Calculated properties

rigid-ion Morse (force field) predicts that MgZnO2 in P3m1 (-1.5% biaxial strain in the (0001) plane) has an E_strain of 2.742 meV/atom and an average in-plane normal stress (+ tensile, − compressive) of -2.581 GPa. PBEsol predicts that MoAg in Cmmm (+0.8% biaxial strain in the (001) plane) has a cell parameter a of 3.429 Å, a b lattice parameter of 4.048 Å, a c lattice constant of 4.579 Å, a theoretical density of 10.65 g/cc, a mean nearest-neighbour distance of 2.653 Å and a minimum first-shell coordination distance d_min of Mo of 2.653 Å. LDA predicts that a 2D form of MnFeBr4 (uniaxial strain εyy = +4%, y in-plane and ⊥ shortest lattice vector) (remark: doubtful: it includes the strain energy of another functional's geometry) has an E_strain of 13.09 meV/atom. MACE-MPA-0+D3(BJ) (machine-learned potential) predicts that ordered Mo0.75W0.25S1.25Se0.75 in P3m1 (biaxially strained by +0.8% in the (0001) plane) has an E_strain of 2.093 meV/atom and an average in-plane normal stress (+ tensile, − compressive) of 2.221 GPa. MACE-MPA-0+D3(BJ) (machine-learned potential) gives ordered InSe0.5S0.5 in P-6m2 (P-6m2-ordered, unlike-pair fraction 0%) a formation energy from the elements of -0.6 eV/atom. CHGNet 0.3.0 (machine-learned potential) gives MnCoNi2 in Pmmm (under uniaxial strain of -1% in the [001] direction) a V/N of 11 A^3/atom. r2SCAN predicts that Al2NP in R3m (+1% uniaxial strain along [1-100], other dimensions held) has a lowest zone-center optical phonon frequency (negative if imaginary) of 162.2 1/cm. non-SCC DFTB (tight binding) predicts that 4H-SiC has a total-energy difference E − E_R3m of 2.14 meV/atom. PW91 gives ordered HfMo0.5W0.5Si4 in C222 (lattice parameters set to Ti2MoWSi8 values) a D(E) averaged from about 0.4 eV below to about 0.4 eV above EF of 0.298 states/eV per atom. CHGNet 0.3.0 (machine-learned potential) predicts that LaCrGe3 in P63/mmc (ε_biax = -3% in the (0001) plane, all other strains zero) has an E_strain of 18.80 meV/atom and an average in-plane normal stress (+ tensile, − compressive) of -5.874 GPa. RPBE+D3 predicts that InGaSb2 in P3m1 (-3.6% uniaxial strain along [11-20]) has a V/N of 32 A^3/atom. PBE predicts that BaZrAu4Al4 in P4mm (at 6 GPa) has a cell parameter a of 4.315 Å, a c lattice constant of 10.48 Å, a theoretical density of 9.570 g/cc, a mean nearest-neighbour distance of 2.648 Å, a minimum first-shell coordination distance d_min of Zr of 3.249 Å and a longest Zr–X distance (X = first-shell neighbor) of 3.271 Å. PBE predicts that ordered Hf0.5Zr0.5O2 in I41/a (sheared by +3% between the [110] and [001] axes) has an E_strain of 0.440 meV/atom and a tangential stress of 0.392 GPa. MACE-MPA-0 (machine-learned potential) predicts that Sc2GaAlS5O in Cm has a lowest zone-center optical phonon frequency (negative if imaginary) of -136.0 1/cm. PET-OMAD-S (machine-learned potential) predicts that Hf4ZrN5 in I4/m has a Hill shear modulus of 153.5 GPa, a Hill-averaged Young's modulus of 385.4 GPa, a stiffness matrix element C11 of 532.0 GPa, a stiffness matrix element C12 of 149.7 GPa, a stiffness matrix element C13 of 105.7 GPa and a stiffness matrix element C33 of 579.1 GPa. r2SCAN gives ordered Cs0.5K0.5GeBr3 in Pm (under uniaxial strain of -1% in the [100] direction) (remark: doubtful) a harmonic mean of the directional hole effective masses of 2.390 m₀. PBEsol predicts that MnFe2Ni9 in Cmmm (biaxially strained by -0.5% in the (001) plane) has a longest Ni–X distance (X = first-shell neighbor) of 2.491 Å and a (001) out-of-plane strain of 0.579 %. SevenNet-0 (machine-learned potential) gives HfZrTiN3 in Imm2 a V/N of 11 A^3/atom. PBE gives Cd2Al3InSe8 in C2 an average electron effective mass of 0.17 m₀. PBEsol predicts that ordered PbZr0.5Ti0.5O3 in Pmm2 has a cell parameter a of 4.007 Å, a b lattice parameter of 7.933 Å, a c lattice constant of 4.273 Å, a theoretical density of 7.940 g/cc and a mean nearest-neighbour distance of 2.032 Å. BLYP gives Ag2AuAl in P3m1 (at 2.5 GPa) a V/N of 18 A^3/atom. HSE06@PBE predicts that CdZnF4 in Cmmm (at 3 GPa) has a theoretical smallest direct gap of 5.345 eV. LDA gives Nb8C3N5 in Amm2 (+2.25% uniaxial strain along [010], other dimensions held) a D(E) averaged from about 0.4 eV below to about 0.4 eV above EF of 0.434 states/eV per atom. optB88-vdW predicts that In2AlAs2Sb in Imm2 has a V/N of 30 A^3/atom.